Computed values

| Crystal | System | Method | Remark | Ionization rate constant Kiz for Maxwellian electrons at Te = 2 eV [m³/s] | Ionization rate constant Kiz for Maxwellian electrons at Te = 3 eV [m³/s] | Ionization rate constant Kiz for Maxwellian electrons at Te = 5 eV [m³/s] | Ionization rate constant Kiz for Maxwellian electrons at Te = 10 eV [m³/s] |
|---|---|---|---|---|---|---|---|
| gaseous Co(EtCp)H | name: (ethylcyclopentadienyl)hydridocobalt | binary-encounter-Bethe (BEB) theory on Hartree-Fock orbitals with an ωB97M-V threshold | not checked against measurements; its ionization threshold is unsure; Hartree-Fock's electronic state may differ from DFT's | 6.9e-16 | 4.6e-15 | 2.6e-14 | 1.3e-13 |
| gaseous PtCl2(CO)2 | name: dicarbonyldichloroplatinum | binary-encounter-Bethe (BEB) theory on Hartree-Fock orbitals with an ωB97M-V threshold | not checked against measurements; Hartree-Fock's electronic state may differ from DFT's | 2.8e-16 | 2.6e-15 | 1.8e-14 | 1e-13 |
| gaseous Re(NH2) | name: amidorhenium | binary-encounter-Bethe (BEB) theory on Hartree-Fock orbitals with an ωB97M-V threshold | not checked against measurements; Hartree-Fock's electronic state may differ from DFT's | 8e-16 | 4.2e-15 | 1.9e-14 | 7.5e-14 |
| gaseous C6H5F | name: fluorobenzene | binary-encounter-Bethe (BEB) theory on Hartree-Fock orbitals with an ωB97M-V threshold | not checked against measurements | 3.7e-16 | 2.6e-15 | 1.6e-14 | 8.1e-14 |
| gaseous PdCl | name: palladium monochloride | binary-encounter-Bethe (BEB) theory on Hartree-Fock orbitals with an ωB97M-V threshold | not checked against measurements; Hartree-Fock's electronic state may differ from DFT's | 3.5e-16 | 2.6e-15 | 1.5e-14 | 7.1e-14 |
| gaseous BCl(OH)2 | name: chlorodihydroxyborane | binary-encounter-Bethe (BEB) theory on Hartree-Fock orbitals with an ωB97M-V threshold | not checked against measurements | 6.5e-17 | 7.7e-16 | 6.6e-15 | 4.3e-14 |
| gaseous BH | name: boron monohydride | binary-encounter-Bethe (BEB) theory on Hartree-Fock orbitals with an ωB97M-V threshold | not checked against measurements | 1.7e-16 | 1.1e-15 | 6e-15 | 2.6e-14 |
| gaseous Si(SiMe3)Cl3 | name: trichloro(trimethylsilyl)silane | binary-encounter-Bethe (BEB) theory on Hartree-Fock orbitals with an ωB97M-V threshold | not checked against measurements | 3.7e-16 | 3.6e-15 | 2.7e-14 | 1.5e-13 |
| gaseous InOF | name: fluorooxoindium | binary-encounter-Bethe (BEB) theory on Hartree-Fock orbitals with an ωB97M-V threshold | not checked against measurements | 1.9e-16 | 1.4e-15 | 8.6e-15 | 4.3e-14 |
| gaseous TiF4(AsH3) | name: (arsine)tetrafluorotitanium | binary-encounter-Bethe (BEB) theory on Hartree-Fock orbitals with an ωB97M-V threshold | not checked against measurements; Hartree-Fock's electronic state may differ from DFT's | 8.6e-17 | 9.2e-16 | 7.9e-15 | 5.3e-14 |
| gaseous SeH(CF3) | name: hydrido(trifluoromethyl)selenium | binary-encounter-Bethe (BEB) theory on Hartree-Fock orbitals with an ωB97M-V threshold | not checked against measurements | 1.5e-16 | 1.2e-15 | 8.1e-15 | 4.5e-14 |
| gaseous PH2(NHMe) | name: (methylamino)phosphine | binary-encounter-Bethe (BEB) theory on Hartree-Fock orbitals with an ωB97M-V threshold | not checked against measurements | 3.4e-16 | 2.4e-15 | 1.4e-14 | 6.9e-14 |